Compound & Symmetry & Theory & Calculated minimum direct band gap [eV] & experiment \\
\hline
corderoite (Hg3S2Cl2) & - & r²SCAN+rVV10 & 2.43 & optical gap = 3.2 eV \\
Pb2CdWO6 & Pmn21 & r²SCAN+rVV10 & 3.14 & - \\
Lu4Zr3O12 & P-1 & HSE06 & 5.97 & - \\
rubidium azide & R-3m & r²SCAN+rVV10 & 4.64 & - \\